Simulation summary

Mo (Im-3m), in biaxial tension in (100), equal strains in the plane, free along its normal by r²SCAN → strain along the plane normal under 0.8% biaxial strain -0.5 %, strain along the plane normal under 2% biaxial strain -1.2 %, strain along the plane normal under 4% biaxial strain -2.4 %, strain along the plane normal under 6% biaxial strain -3.6 %, strain along the plane normal under 8% biaxial strain -5.1 %, strain along the plane normal under 8.5% biaxial strain -5.8 %
SiHI2 adsorbed on Si-terminated CoSi2(111) precovered with 6.3 I per nm², 1.12 nm² cell by r2SCAN+rVV10//rev-vdW-DF2 (remark: the same calculation in rev-vdW-DF2 missed its lab check on clean surfaces) → ΔE$_f$ (vs. HI(g), SiH$_4$(g), H$_2$(g)) -1.74 eV
amorphous oxide of Ga and Zn in the atomic ratio 1:2, Zn atom (neighbours O at 1.87, 1.93, 2.04 and 2.14 Å; nearest metal Ga at 2.83 Å; 2.54 Å from the defect) at an O vacancy (charge +2; the missing O was bonded to 1 Ga and 2 Zn; nearest metals Zn at 2.1 Å, Ga at 2.5 Å, Zn at 2.5 Å, Ga at 2.6 Å and Ga at 3.7 Å) by r²SCAN (remark: such values missed their lab check; a learned potential made the glass) → ⁶⁷Zn NMR quadrupolar coupling parameter C_Q 28.0 MHz, EFG tensor asymmetry 0.82
W(110) (clean surface), reaction Hf(NMe2)4 → Hf(NMe2)3* + NMe2* (Hf(NMe2)4 = tetrakis(dimethylamido)hafnium) at a full inhibitor layer of trichloro(propyl)silane (bound by Si(nPr)Cl3 → SiC3H7* + 3 Cl*; 1.3 per nm²), 1.48 nm² cell by r2SCAN+rVV10 (remark: not checked against measurements; from a constrained structure, not a true saddle; the inhibitors move aside, over an unknown barrier) → transition-state energy relative to the separated reactants -1.15 eV, E$_{TS}$ − E$_{IS}$, with the adsorbed state as initial state (IS) 0.41 eV, shift of the transition-state energy by the inhibitor, inhibited less uninhibited surface, each at its best site 2.43 eV
one Pt atom on free-standing graphene with a four-atom hole (one C and its three neighbours) whose 6 rim atoms each carry one H, where it lands, in a periodic sheet of 74 atoms by r2SCAN+rVV10 → WF, atom side 4.26 eV
dissociation of an isolated GeCl$_2$Br$_2$ molecule into GeCl$_2$Br and Br⁻ upon capture of a free electron by r2SCAN-D4//ωB97X-D3(BJ) (remark: not checked against measurements) → thermochemical threshold E$_{th}$(0 K) -0.25 eV
zinc-blende AlAs (F-43m), P on Al's site, neutral by HSE (remark: from a small supercell, whose images affect the defect strongly) → interatomic separation r(P-As) for the 4 As atoms closest to P 2.51 Å
In-Ga-Zn oxide (amorphous, 5:1:3 metal atomic ratio), O atom (bonded to 3 In and 1 Zn; 3.55 Å from the defect) at interstitial H (charge -1; as a hydroxyl; nearest metals Zn at 2.6 Å, In at 2.8 Å, In at 2.9 Å, In at 3.1 Å and In at 3.1 Å) by r²SCAN (remark: not checked against measurements; a learned potential made the glass; metals trap two of the electrons, and in HSE06 such forms are almost never as stable as charge +1; includes a lasting rearrangement of the glass; without the cell's charged background, about 0.2 eV higher per unit of positive charge; with the core hole its sign may differ) → initial-state O 1s binding energy relative to the average for oxygen in the defect-free film 0.02 eV, initial-state O 1s core-level binding energy shift relative to the same atom in the defect-free structure -0.09 eV